rev-vdW-DF2//r2SCAN+rVV10 gives the reaction Hf(NMe2)4 → C8H23HfN4* + H* (by C-H scission; Hf(NMe2)4 = tetrakis(dimethylamido)hafnium) at a full inhibitor layer of ethanethiol (bound by EtSH → C2H5S* + ½ H2; 6.1 per nm²), less one molecule per cell, on clean Cu(111) (lateral cell area: 1.48 nm²) (remark: not checked against measurements; an unconfirmed saddle) an ETS relative to the separated reactants of 0.78 eV and a reaction barrier from the adsorbed state of 1.41 eV.
r2SCAN+rVV10 predicts that the reaction Al-O + H2O → Al-OH + H-O of one molecule with one Al-O bond in vitreous Zr2Al2O7 (attack on Al with 5 O ligands, at one bond of length 1.81 Å selected for a low TS, leaving O attached to 1 Al and 2 Zr at 101° and 125° relative to the bond) (remark: barely checked against measurements; a learned potential made the glass; other bonds change too; probably about 0.2 eV too low, to judge by coupled cluster on molecules; the search is unsure in glasses with a metal; the attacked bond doesn't fully break) has a barrier height ΔE‡ relative to the infinitely separated molecule and glass of 0.17 eV and an energy barrier relative to the most stable pre-reaction complex at the bond of 0.18 eV.
rev-vdW-DF2//r2SCAN+rVV10 gives the reaction [C2H6N]* + Ru(C6H6)(chd) → [C2H6N]Ru(C6H6)* + chd (Ru(C6H6)(chd) = (benzene)(1,3-cyclohexadiene)ruthenium) at a full inhibitor layer of bis(dimethylamino)dimethylsilane (bound by SiMe2(NMe2)2 → SiC4H12N* + C2H6N*; 1.1 per nm²) on clean TiN(100) (lateral cell area: 1.78 nm²) (remark: not checked against measurements; from a constrained structure, not a true saddle; the true top may be higher) an ETS relative to the separated reactants of 2.08 eV.
rev-vdW-DF2//r2SCAN+rVV10 gives the reaction O-H* + Hf(MeCp)2Me2 → O-Hf(MeCp)2Me* + CH4 (Hf(MeCp)2Me2 = dimethylbis(methylcyclopentadienyl)hafnium) at a full inhibitor layer of aniline (bound by aniline + OH* → C6H6N* + H2O; 4.2 per nm²), less one molecule per cell, on a-HfO2 with a surface OH coverage of 6.7 per nm² (lateral cell area: 1.19 nm²) (remark: not checked against measurements; a surface atom is drawn up, over an unknown barrier; an unconfirmed saddle; one patch of a glass that a learned potential made) an ETS relative to the separated reactants of 1.44 eV, a reaction barrier from the adsorbed state of 2.16 eV and an inhibitor-induced shift in transition-state energy (inhibited minus uninhibited surface, each at its best site) of 1.73 eV.